* monoclinic Y2MgHfO6 (P21/c), (111) surface plane, outermost layer O, subsurface 2 O, O and O, from the bulk band edges: HSE06 E_vac − E_CBM 1.31 eV
* orthorhombic In4As3P (Pmm2), (001) surface plane, outermost layer In, subsurface AsP, from the bulk band edges: r2SCAN+rVV10 E_vac − E_CBM 4.20 eV
* MgGeP2 (I-42d), (101) surface, ending in half a plane of P over Mg, from the bulk band edges: HSE06 E_vac − E_CBM 3.05 eV
* monoclinic germanium monoarsenide, (20-1) surface plane, outermost layer As, subsurface 2 As, from the bulk band edges: HSE06 E_vac − E_CBM 3.93 eV
* Ba2CrO5 (C2/m), (20-1) surface, ending in 2 O over Cr, from the bulk band edges: HSE06 E_vac − E_CBM 3.11 eV
* monoclinic Cu2Ga2Te3Se (C2), (11-1) surface plane, outermost layer CuTe, subsurface GaTe, from the bulk band edges: r2SCAN+rVV10 E_vac − E_CBM 4.11 eV
* trigonal CsTa3O6(SeO3)2 (P-3m1), (0001) surface plane, outermost layer a half layer of Cs, subsurface 3 O, from the bulk band edges: HSE06 E_vac − E_CBM 2.22 eV
* Ba3MgPtO6 (R-3c), (01-12) surface, ending in O over Ba, from the bulk band edges: r2SCAN E_vac − E_CBM 1.14 eV